[r2SCAN] BaSiBi [P1]: E_form = -0.7 eV per atom
[r2SCAN+rVV10] TiAgAu2P5 [Pm]: E_form = -0.3 eV per atom
[r2SCAN+rVV10] Cu3Ga2P4 [R-3m]: E_form = -0.2 eV per atom
[r2SCAN] Pr3Lu3CrSbTe [P-62m]: E_form = -0.7 eV per atom
[r2SCAN] SRO (SrRuO3) [P6_3/mmc]: E_form = -2.0 eV per atom
[r2SCAN+rVV10] In2TeS5 [P1]: E_form = -0.4 eV per atom
[r2SCAN] Ta3N4 [I-43d]: E_form = -0.8 eV per atom
[r2SCAN] Zr3CoZn [Cmc2_1]: E_form = -0.2 eV per atom
[r2SCAN+rVV10] copper(I) selenide (Cu2Se) [P4_12_12]: E_form = 0.0 eV per atom; vs measured: Cu2Se (phase not stated): formation enthalpy = -59.4 kJ/mol, or -0.205 eV/atom (298 K)
[r2SCAN] CoS [Pa-3]: E_form = -0.3 eV per atom; vs measured: CoS (P63/mmc): formation enthalpy = -80.8 kJ/mol, or -0.419 eV/atom (298 K)
[r2SCAN] CaCr6Sn [Pmma]: E_form = -0.1 eV per atom
[r2SCAN] Ca4HfAs4 [Cm]: E_form = -1.3 eV per atom